Computed values

HSE06+rVV10 on r2SCAN+rVV10 geometries predicts that single Sb atom on freestanding monolayer 1H-MoSe₂ with a V_Mo defect (remark: not checked against measurements; the top is a crossing of two electronic states; assumes that the spin changes freely; leaving the opening costs more) has an Eb for penetration through the sheet, from the most stable site of 2.81 eV.
HSE06+rVV10 on r2SCAN+rVV10 geometries gives one Nb atom on a free-standing GaS monolayer missing one S atom from its upper face (remark: not checked against measurements; the atom pulls one of the sheet's from its place; leaving the opening costs more) an Eb for penetration through the sheet, from the most stable site of 3.15 eV.
RPBE on r2SCAN+rVV10 geometries predicts that Al single atom + V_Te(top) + V_Te(bottom), same column, in free-standing 1H-MoTe₂ monolayer (remark: not checked against measurements; may not be converged; leaving the opening costs more) has an Eb for penetration through the sheet, from the most stable site of 0.89 eV.
HSE06+rVV10 on r2SCAN+rVV10 geometries predicts that single Re atom on freestanding pristine monolayer 1H-MoTe₂ (remark: not checked against measurements) has an Eb for penetration through the sheet, from the most stable site of 4.21 eV.
rev-vdW-DF2 on r2SCAN+rVV10 geometries gives one Ni atom on a free-standing GaS monolayer missing one S atom from its upper face (remark: not checked against measurements) an Eb for penetration through the sheet, from the most stable site of 2.65 eV.
HSE06+rVV10 on r2SCAN+rVV10 geometries gives single vanadium adatom on suspended monolayer GaSe without defects (remark: not checked against measurements; the highest hop lies on one face, not in the crossing) an Eb for penetration through the sheet, from the most stable site of 1.41 eV.
HSE06+rVV10 on r2SCAN+rVV10 geometries gives one V atom on free-standing pristine monolayer GaS (remark: not checked against measurements; assumes that the spin changes freely) an Eb for penetration through the sheet, from the most stable site of 1.59 eV.
r2SCAN+rVV10 predicts that Ti single atom on pristine 1T-phase PtSe₂ monolayer, free-standing (remark: not checked against measurements; may not be converged) has an Eb for penetration through the sheet, from the most stable site of 1.66 eV.
rev-vdW-DF2 on r2SCAN+rVV10 geometries predicts that single Nb atom on freestanding graphene with a H-terminated four-atom hole (one C and its three neighbours), one H on each of 6 rim atoms (remark: not checked against measurements; leaving the opening costs more; a lower state that displaces an atom of the sheet isn't counted) has an Eb for penetration through the sheet, from the most stable site of 0.28 eV.
r2SCAN+rVV10 predicts that 1T-TiS₂ monolayer, free-standing, with adjacent upper-face and lower-face S vacancies at minimum separation and one Pd atom (remark: not checked against measurements; the empty opening is metastable; assumes that the spin changes freely) has an Eb for penetration through the sheet, from the most stable site of 0.58 eV.
RPBE on r2SCAN+rVV10 geometries predicts that single iron adatom on suspended monolayer GaSe without defects (remark: not checked against measurements) has an Eb for penetration through the sheet, from the most stable site of 2.21 eV.
rev-vdW-DF2 on r2SCAN+rVV10 geometries predicts that one Ta atom on free-standing monolayer 1T-PtSe2 with one Se vacancy in the upper face (remark: not checked against measurements; may not be converged; assumes that the spin changes freely; a lower state that displaces an atom of the sheet isn't counted; a site away from the opening is lower) has an Eb for penetration through the sheet, from the most stable site of 3.37 eV.
rev-vdW-DF2 on r2SCAN+rVV10 geometries gives one Au atom on free-standing pristine monolayer GaSe (remark: not checked against measurements; may not be converged) an Eb for penetration through the sheet, from the most stable site of 1.49 eV.
r2SCAN+rVV10 gives single Mn atom on freestanding 1T-SnS₂ monolayer with one S vacancy in the top S layer (remark: not checked against measurements; assumes that the spin changes freely; a lower state that displaces an atom of the sheet isn't counted) an Eb for penetration through the sheet, from the most stable site of 1.97 eV.
HSE06+rVV10 on r2SCAN+rVV10 geometries predicts that one Al atom on free-standing monolayer GaS with one S vacancy in the upper face (remark: not checked against measurements; a lower state that displaces an atom of the sheet isn't counted) has an Eb for penetration through the sheet, from the most stable site of 2.20 eV.
r2SCAN+rVV10 gives single V atom on freestanding pristine monolayer 1H-MoSe₂ (remark: not checked against measurements; the top is a crossing of two electronic states; assumes that the spin changes freely) an Eb for penetration through the sheet, from the most stable site of 1.50 eV.
r2SCAN+rVV10 gives one Ni atom on free-standing monolayer 1H-MoS2 with a 21.8° tilt boundary of pentagons and heptagons, with S-S bonds (remark: not checked against measurements; leaving the opening costs more) an Eb for penetration through the sheet, from the most stable site of 1.44 eV.
HSE06+rVV10 on r2SCAN+rVV10 geometries predicts that single rhenium adatom on suspended monolayer InSe without defects (remark: not checked against measurements; may not be converged) has an Eb for penetration through the sheet, from the most stable site of 3.22 eV.
HSE06+rVV10 on r2SCAN+rVV10 geometries gives one Mn atom on free-standing monolayer h-BN with a 21.8° tilt boundary of pentagons and heptagons, with N-N bonds (remark: not checked against measurements) an Eb for penetration through the sheet, from the most stable site of 1.87 eV.
rev-vdW-DF2 on r2SCAN+rVV10 geometries predicts that one Co atom on free-standing pristine monolayer 1H-WSe2, at 4% biaxial tension (remark: not checked against measurements) has an Eb for penetration through the sheet, from the most stable site of 1.06 eV.
HSE06+rVV10 on r2SCAN+rVV10 geometries predicts that one niobium atom on an unsupported 1H-MoSe₂ monolayer with two neighbouring columns of selenium removed (remark: not checked against measurements; leaving the opening costs more) has an Eb for penetration through the sheet, from the most stable site of 0.87 eV.
rev-vdW-DF2 on r2SCAN+rVV10 geometries gives one Hf atom on free-standing graphene with a four-atom hole (one C and its three neighbours) whose 6 rim atoms each carry one H (remark: not checked against measurements; assumes that the spin changes freely; leaving the opening costs more; a lower state that displaces an atom of the sheet isn't counted) an Eb for penetration through the sheet, from the most stable site of 0.30 eV.
rev-vdW-DF2 on r2SCAN+rVV10 geometries gives one Mo atom on free-standing pristine monolayer 1H-MoTe2 (remark: not checked against measurements; assumes that the spin changes freely) an Eb for penetration through the sheet, from the most stable site of 4.09 eV.
rev-vdW-DF2 on r2SCAN+rVV10 geometries gives 1T-PtS₂ monolayer, free-standing, with adjacent upper-face and lower-face S vacancies at minimum separation and one Hf atom (remark: not checked against measurements; may not be converged; the empty opening is metastable; leaving the opening costs more; a lower state that displaces an atom of the sheet isn't counted; a site away from the opening is lower) an Eb for penetration through the sheet, from the most stable site of 0.55 eV.
r2SCAN+rVV10 on rev-vdW-DF2 geometries gives single Sn atom on freestanding monolayer 1H-TaS₂ with a V_Ta defect (remark: not checked against measurements; leaving the opening costs more; noisy, as this method makes the sheet falsely magnetic) an Eb for penetration through the sheet, from the most stable site of 1.22 eV.
HSE06+rVV10 on r2SCAN+rVV10 geometries gives single Rh atom on freestanding monolayer 1H-MoTe₂ with a V_Mo defect (remark: not checked against measurements; leaving the opening costs more) an Eb for penetration through the sheet, from the most stable site of 4.65 eV.
RPBE on rev-vdW-DF2 geometries gives single Pd atom on freestanding monolayer 1H-TaS₂ with a V_Ta defect (remark: not checked against measurements; leaving the opening costs more) an Eb for penetration through the sheet, from the most stable site of 2.26 eV.
RPBE on rev-vdW-DF2 geometries predicts that single Au atom on freestanding monolayer 1H-TaS₂ with a V_Ta defect (remark: not checked against measurements; leaving the opening costs more) has an Eb for penetration through the sheet, from the most stable site of 1.44 eV.
HSE06+rVV10 on r2SCAN+rVV10 geometries gives one Ru atom on free-standing monolayer 1H-MoS2 with one Mo vacancy (remark: not checked against measurements; leaving the opening costs more) an Eb for penetration through the sheet, from the most stable site of 5.95 eV.
rev-vdW-DF2 on r2SCAN+rVV10 geometries gives one Ru atom on free-standing monolayer 1H-MoSe2 with O in place of one Se of the upper face (remark: not checked against measurements; assumes that the spin changes freely) an Eb for penetration through the sheet, from the most stable site of 1.40 eV.
RPBE on r2SCAN+rVV10 geometries gives single Sc atom on freestanding 1T-ZrS₂ monolayer with one S vacancy in the top S layer (remark: not checked against measurements; may not be converged) an Eb for penetration through the sheet, from the most stable site of 1.96 eV.
HSE06+rVV10 on r2SCAN+rVV10 geometries gives Y single atom + V_Te(top) + V_Te(bottom), same column, in free-standing 1H-MoTe₂ monolayer (remark: not checked against measurements; leaving the opening costs more) an Eb for penetration through the sheet, from the most stable site of 1.36 eV.